Calculated properties

Sc2Sr2CAs2 in P-6m2, hexagonal, neutral V_Sr, 28-atom host supercell, chemical potentials taken from the elemental phases by PET-MAD-S 1.6 (machine-learned potential) => defect formation enthalpy ΔHf 2.0 eV
Al3Ga3AsSb5 in P1, triclinic, neutral As_Ga (next to 1 As and 3 Sb), 24-atom host supercell, chemical potentials taken from the elemental phases by DFT (LDA) (remark: doubtful) => defect formation enthalpy ΔHf 1.4 eV